{"compound": "InLaOSe2", "space_group": "Aem2", "method": "MS1", "energy of formation [eV/atom]": -1.9}
{"compound": "HfPd2Pt", "space_group": "P4/mmm", "method": "r2SCAN", "elastic constant C13 [GPa]": 160.3, "elastic constant C33 [GPa]": 313.8, "elastic constant C44 [GPa]": 118.8, "Poisson's ratio (Hill average)": 0.300, "longitudinal speed of sound in a polycrystal [km/s]": 4.782, "transverse speed of sound in a polycrystal [km/s]": 2.557}
{"compound": "AsRhSe", "space_group": "P2_13", "system": "10 GPa", "method": "HSE06", "calculated smallest direct gap [eV]": 2.090}
{"compound": "AsMg2N3", "space_group": "Cmc2_1", "method": "G0W0+BSE", "refractive index at 589 nm with excitons": 2.160}
{"compound": "NiRuSi2Sr", "space_group": "F222", "method": "HSE06", "calculated band gap [eV]": 0.0}
{"compound": "HfZrSi", "space_group": "P4/nmm", "method": "PBEsol", "energy of formation [eV/atom]": -0.7}
{"compound": "Al2NP", "space_group": "P-4m2", "system": "uniaxially strained by -0.8% along [100]", "method": "r2SCAN", "volume [Å³/atom]": 15}
{"compound": "LaHf2Zn", "space_group": "P4/mmm", "method": "SevenNet-l3i5 (machine-learned potential)", "lowest optical phonon at the zone centre (negative if imaginary) [cm⁻¹]": 60.20}